Computed values

polar dissociation of an isolated CHBr3 molecule to CHBr2⁺ and Br⁻ by electron impact by B2GP-PLYP-D3(BJ)//ωB97X-D3(BJ) (remark: not checked against measurements) -> thermodynamic energy threshold E_thr at 0 K 7.29 eV
originally pristine wurtzite-type ZnO(10-10) surface carrying 8.9 H adatoms per nm², removal of one surface atom as H2O(g), 1.34 nm² surface cell by rev-vdW-DF2//r2SCAN+rVV10 (remark: not checked against measurements; an upper bound) -> energy of removal at the most favourable site found, using surface ligands where any are needed 1.47 eV
gas-phase reaction Ti(NMe2)4 + HF → TiF(NMe2)3 + HNMe2 by ωB97M(2)//PBE0-D3(BJ) (remark: not checked against measurements) -> ΔH_298K for the reaction -109.9 kJ mol⁻¹
bare ruthenium(0001), reaction Ti(NMe2)4 → C8H23N4Ti* + H* (by C-H scission; Ti(NMe2)4 = tetrakis(dimethylamido)titanium) at a full inhibitor layer of acetylacetone (enol) (bound by Hacac → C5H7O2* + ½ H2; 2.5 per nm²), 1.57 nm² supercell by optB88-vdW//r2SCAN+rVV10 (remark: not checked against measurements; the inhibitors move aside, over an unknown barrier) -> TS energy relative to separated reactants 0.52 eV, reaction barrier from the adsorbed state 1.63 eV, ΔETS, inhibited minus uninhibited surface, each at its best site 3.05 eV
amorphous InGaZnO4, O atom (bonded to 1 In, 1 Ga and 1 Zn; to 2 In, 1 Ga and 1 Zn without the defect; 2.61 Å from the defect) at an O vacancy (charge 0; the missing O was bonded to 1 In, 1 Ga and 1 Zn; nearest metals In at 1.6 Å, Ga at 1.6 Å, Zn at 2.7 Å, Zn at 3.1 Å and Ga at 3.4 Å) by HSE06 on r2SCAN geometries (remark: such values missed their lab check; a learned potential made the glass) -> NQCC C_Q for ¹⁷O 3.61 MHz
free-standing HfO2 slab (parent phase: monoclinic P21/c, orientation: (111), cation layers: 5), lattice relaxed parallel to the surface, original as-cut areas, both faces bare by one-shot HSE06 on r2SCAN+rVV10 orbitals and geometries (remark: not checked against measurements) -> surface energy (mean of both faces) 1.29 J/m2, relative energy with the bulk monoclinic (P21/c) phase set to zero 391.4 meV per cation
single gas-phase pair of neutral Co and Ir atoms, energetically most favorable electronic state identified by scalar-relativistic r2SCAN -> energy of the next electron configuration found above the lowest at 0.4 Å separation 0.74 eV, energy of the next electron configuration found above the lowest at 0.45 Å separation 0.28 eV, energy of the next electron configuration found above the lowest at 0.5 Å separation 0.18 eV, energy of the next electron configuration found above the lowest at 0.6 Å separation 0.21 eV, energy of the next electron configuration found above the lowest at 0.8 Å separation 0.91 eV, energy of the next electron configuration found above the lowest at 0.9 Å separation 0.71 eV
amorphous oxide with a metal composition of In:Ga:Zn = 2:1:2, O atom (bonded to 1 In and 3 Zn; 3.20 Å from the defect) at interstitial H (charge +1; as a hydroxyl; nearest metals Ga at 2.4 Å, In at 2.4 Å, In at 2.7 Å, Zn at 2.8 Å and Zn at 3.0 Å) by LAK on r2SCAN geometries (remark: such values missed their lab check; a learned potential made the glass) -> NQCC C_Q for ¹⁷O -2.43 MHz
bare tungsten(110), reaction MoO2Cl2 → MoO2Cl2* (between the inhibitors) at a full inhibitor layer of butylphosphonic acid (bound by BuPO3H2 → PC4H10O3* + ½ H2; 5.4 per nm²), less one molecule per cell,, 1.48 nm² periodic slab, gas held at 10 Pa by transition-state theory on r2SCAN+rVV10 (remark: not checked against measurements; from a constrained structure, not a true saddle; the adsorbed precursor is ionized, so this holds only at about one per cell; the inhibitors move aside, over an unknown barrier; the reference layer relaxed to a lower form; the top may be a constrained point on the way into the layer; with estimated vibrations) -> log10 of net reaction events per site per second at 250 °C, disregarding competing reactions 4.2, log10 of net reaction events per site per second at 400 °C, disregarding competing reactions 4.0, log10 of net reaction events per site per second at 550 °C, disregarding competing reactions 3.6
polar orthorhombic ZrO2 (space group 29) with cation-site Sc at 6.25% and compensating O vacancies on 1.56% of the O sublattice, (111) film, -2% biaxial strain, Zr30Sc2O63 SQS cell, homogeneous polarization switching via Pbcm with O crossing the cation planes by PBEsol (remark: not checked against measurements) -> ferroelectric switching energy barrier 123.9 meV per formula unit, E_reversed − E_initial (dopants fixed in place) 6.5 meV per formula unit, spontaneous polarization Ps (half the switched charge along c) 65.4 μC cm⁻²
t-Hf0.5Zr0.5O2 (112) slab in vacuum (P42/nmc, 8 cation layers), indexed on a 3.6 × 3.6 × 5.2 Å cell, Hf and Zr in alternate planes, with 1 × (3 O replaced by 2 N) on each face per 37 Å² cell by r2SCAN+rVV10 (remark: not checked against measurements; it may have no barrier to the lower form; only metastable) -> surface energy (mean of both faces, relative to the crystal and free NH3 and H2O at 0 K) 3.92 J/m2, total energy referenced to the monoclinic (P21/c) bulk crystal and isolated NH3 and H2O at T = 0 K 1215.7 meV per cation, relative energy (vs. this slab's lowest-energy structure found) 44 meV per cation, abs(E_vac(top face) − E_vac(bottom face)) 0.08 eV
clean Si(001)-(2×1) apart from the reaction site, reaction Al(CH3)2* → AlCH3* + CH3* (decomposition of an adsorbed fragment; the group's CH3 moves to a surface Si atom that is three or more bonds from its site, and its Al atom bonds to a surface Si atom that is two bonds from its site) at the two atoms of one dimer (Si-Al(CH3)2 and Si-CH3), 2.36 nm² surface cell by RPBE//r2SCAN+rVV10 (remark: not checked against measurements; a state with two lone dangling bonds may have a lower, spin-polarized form; the surface rearranged as it relaxed) -> net energy change on reaction, ΔE -0.72 eV
polar orthorhombic HfO2 (space group 29) with cation-site La at 12.5% and compensating O vacancies on 3.12% of the O sublattice, stress-free, one Hf28La4O62 SQS, most favourable unconstrained ferroelectric reversal path identified in a cell of 32 f.u. by HSE06 on r2SCAN+rVV10 geometries -> calculated VBM–CBM gap (at the transition state) 4.99 eV
rutile TiO2 with 1 Sr for Ti and 1 O vacancy in 8 formula units, lowest arrangement found, stress-free, space group Cm, the ideal rutile cell's axes a ≤ b, single domain at 0 K and fixed strain by LDA (remark: the same calculation in r2SCAN+rVV10 missed its lab check; a very soft mode makes the permittivity uncertain along one axis; the cell is polar, so this may be a frozen ferroelectric's response; its symmetry isn't settled; undoped rutile TiO2 comes out much too soft) -> smallest eigenvalue of the static dielectric tensor 11.5, intermediate principal static dielectric constant 26.6, lower bound on the highest principal static permittivity 41
a-SiO2 (4.1 OH/nm²), tetrakis(dimethylamido)zirconium adsorbed on a full inhibitor layer of bis(dimethylamino)dimethylsilane (bound by SiMe2(NMe2)2 + H* → SiC4H12N* + C2H7N; 2.1 per nm²), less one molecule per cell,, 1.45 nm² supercell by HSE06-D3(BJ)//r2SCAN+rVV10 (remark: not checked against measurements; one patch of a glass that a learned potential made; the reference layer relaxed to a lower form; the slab has a lower form) -> molecular adsorption energy, E(surface + molecule) − E(surface) − E(molecule) -0.92 eV
monoclinic ZrO2, vacancy-F pair (V_O–F_O), charge -1, on the O site with 4 Zr at 2.15 to 2.27 Å and the O site with 3 Zr at 2.05 to 2.16 Å, atom: O with 3 Zr at 2.05 to 2.15 Å, 3.6 Å from the defect by r2SCAN -> ground-state partial charge on oxygen from Bader analysis -1.31 e, change in O Bader charge relative to the perfect crystal -0.01 e